DFT results

Formula; Space group; System; Method; Remark; Energy of formation [eV]
Re2AlB2; Cmmm; neutral C interstitial (C_{i}), 25-atom cell, chemical potentials of the pure elements; SCAN; doubtful: it includes the strain energy of another functional's geometry; 3.39